DFT results

r²SCAN+U run on ScIn2CrO6 (space group R3), at 600 K finished: median mean free path of heat-carrying phonons = 41 nm, median group velocity of heat-carrying phonons = 3.5 km s⁻¹, τ_median of heat-conducting phonons = 9.4 ps
r2SCAN run on stillwellite-type PrGeBO₅ (space group P3₁, #144), at T = 300 K finished: median mean free path of heat-carrying phonons = 29 nm, median group velocity of heat-carrying phonons = 3.2 km s⁻¹, τ_median of heat-conducting phonons = 8.9 ps
r2SCAN run on β-FeSi₂, at T = 600 K finished: median mean free path of heat-carrying phonons = 22 nm, median group velocity of heat-carrying phonons = 4.7 km s⁻¹, τ_median of heat-conducting phonons = 4.4 ps
r²SCAN+U run on Ni₃(AsO₄)₂ (space group P1̄, #2), at T = 600 K finished: median mean free path of heat-carrying phonons = 6.1 nm, median group velocity of heat-carrying phonons = 3.2 km s⁻¹, τ_median of heat-conducting phonons = 1.8 ps
r²SCAN+U run on SnVO(PO₄) (space group P1̄, #2), at T = 600 K finished: median mean free path of heat-carrying phonons = 2.4 nm, median group velocity of heat-carrying phonons = 2.4 km s⁻¹, τ_median of heat-conducting phonons = 1.1 ps
r2SCAN run on CaGaB₃O₇ (space group Cmme, #67), at T = 300 K finished: median mean free path of heat-carrying phonons = 24 nm, median group velocity of heat-carrying phonons = 4.8 km s⁻¹, τ_median of heat-conducting phonons = 4.4 ps
r2SCAN run on BaSrBi₂O₆ (space group P2₁, #4), at T = 300 K finished: median mean free path of heat-carrying phonons = 19 nm, median group velocity of heat-carrying phonons = 2.4 km s⁻¹, τ_median of heat-conducting phonons = 7.2 ps
r²SCAN+rVV10 run on SbF₅ (space group C2/c, #15), at T = 300 K finished: median mean free path of heat-carrying phonons = 3.4 nm, median group velocity of heat-carrying phonons = 2.1 km s⁻¹, τ_median of heat-conducting phonons = 1.8 ps
r²SCAN+U run on Ba₃Cr₂WO₉ (space group P6₃/mmc, #194), at T = 600 K finished: median mean free path of heat-carrying phonons = 28 nm, median group velocity of heat-carrying phonons = 3.1 km s⁻¹, τ_median of heat-conducting phonons = 7.3 ps
r2SCAN run on ordered Sc₀.₂₅Ga₀.₇₅N (space group Cm, #8), at T = 600 K finished: median mean free path of heat-carrying phonons = 60 nm, median group velocity of heat-carrying phonons = 3.5 km s⁻¹, τ_median of heat-conducting phonons = 16 ps
r2SCAN run on Mg₂ZnWN₄ (space group I4̄2m, #121), at T = 600 K finished: median mean free path of heat-carrying phonons = 76 nm, median group velocity of heat-carrying phonons = 3.4 km s⁻¹, τ_median of heat-conducting phonons = 21 ps
r2SCAN run on AgSbO₃ (space group C2/m, #12), at T = 600 K finished: median mean free path of heat-carrying phonons = 2.9 nm, median group velocity of heat-carrying phonons = 2.3 km s⁻¹, τ_median of heat-conducting phonons = 1.4 ps
r2SCAN run on BiCu₃S₄ (space group Pmn2₁, #31), at T = 300 K finished: median mean free path of heat-carrying phonons = 6.3 nm, median group velocity of heat-carrying phonons = 1.5 km s⁻¹, τ_median of heat-conducting phonons = 6.4 ps
r²SCAN+U run on MnCr₂F₈ (space group I4̄2m, #121), at T = 600 K finished: median mean free path of heat-carrying phonons = 3.8 nm, median group velocity of heat-carrying phonons = 2.6 km s⁻¹, τ_median of heat-conducting phonons = 1.4 ps
r2SCAN run on CaSnWO₆ (space group P3̄1c, #163), at T = 300 K finished: median mean free path of heat-carrying phonons = 26 nm, median group velocity of heat-carrying phonons = 2.6 km s⁻¹, τ_median of heat-conducting phonons = 12 ps
r²SCAN+rVV10 run on KCeSe₄ (space group P4/nbm, #125), at T = 300 K finished: median mean free path of heat-carrying phonons = 17 nm, median group velocity of heat-carrying phonons = 2.0 km s⁻¹, τ_median of heat-conducting phonons = 8.0 ps
r2SCAN run on SrTaF₇ (space group P2₁/m, #11), at T = 300 K finished: median mean free path of heat-carrying phonons = 3.3 nm, median group velocity of heat-carrying phonons = 1.9 km s⁻¹, τ_median of heat-conducting phonons = 1.8 ps
r2SCAN run on La2RhCuAs2O2 (space group P-4m2), at 300 K finished: median mean free path of heat-carrying phonons = 5.2 nm, median group velocity of heat-carrying phonons = 2.2 km s⁻¹, τ_median of heat-conducting phonons = 2.3 ps
r2SCAN run on Ba2CuZn2P3 (space group P63/mmc), at 300 K finished: median mean free path of heat-carrying phonons = 40 nm, median group velocity of heat-carrying phonons = 2.3 km s⁻¹, τ_median of heat-conducting phonons = 14 ps
r2SCAN run on CaGa₂O₄ (space group P2₁/c, #14), at T = 300 K finished: median mean free path of heat-carrying phonons = 26 nm, median group velocity of heat-carrying phonons = 2.7 km s⁻¹, τ_median of heat-conducting phonons = 7.3 ps
r²SCAN+U run on γ-LiFeO2 (space group I41/amd), at 300 K finished: median mean free path of heat-carrying phonons = 87 nm, median group velocity of heat-carrying phonons = 4.7 km s⁻¹, τ_median of heat-conducting phonons = 21 ps
r²SCAN+rVV10 run on Ag2MnSnSe4 (space group Pmn21), at 300 K finished: median mean free path of heat-carrying phonons = 5.3 nm, median group velocity of heat-carrying phonons = 1.2 km s⁻¹, τ_median of heat-conducting phonons = 4.4 ps
r2SCAN run on PtSc₆O₁₂ (space group R3̄, #148), at T = 600 K finished: median mean free path of heat-carrying phonons = 5.0 nm, median group velocity of heat-carrying phonons = 3.4 km s⁻¹, τ_median of heat-conducting phonons = 1.4 ps
r2SCAN run on tetragonal PdO, at T = 300 K finished: median mean free path of heat-carrying phonons = 130 nm, median group velocity of heat-carrying phonons = 3.1 km s⁻¹, τ_median of heat-conducting phonons = 34 ps